First-principles data

Compound, Symmetry, System, Functional, Remark, Surface energy [J/m2]
rock-salt PbTe, Fm-3m, "(001) surface, 19.3 Å film", revPBE, doubtful: it includes the strain energy of another functional's geometry, 0.07
wurtzite GaN, P6₃mc, "(101̄0) face, 8.3-Å-thick slab", LDA, doubtful: it includes the strain energy of another functional's geometry, 1.90